PBE run on YPb2 [Cmcm], (1 3 0) face finished: work function Φ = 3.61 eV